r2SCAN+U predicts that hexagonal KCo(HCO2)3 (P6_322) has a H–C nearest-neighbor distance of 1.10 Å, a C–O nearest-neighbor distance of 1.26 Å, a Co–O nearest-neighbor distance of 2.11 Å and a K–O nearest-neighbor distance of 2.83 Å. r²SCAN predicts that cubic RhTiAs (F-43m) has a Rh–As nearest-neighbor distance of 2.54 Å and a Ti–Rh nearest-neighbor distance of 2.54 Å.